Calculated properties

| Compound | System | Method | Remark | e²Qq/h (¹⁴N) [MHz] | net unpaired spin inside the atomic Voronoi polyhedron [electrons] |
|---|---|---|---|---|---|
| beta-silicon nitride | P_Si–P_Si center, charge -1, spin 1/2, about C1 symmetry, nucleus: N with 2 Si at 1.73 Å and 1 P at 1.76 Å, 1.76 Å from the atom with the most spin | r2SCAN on HSE06 geometries | this charge is never the stable one | -2.84 | 0.057 |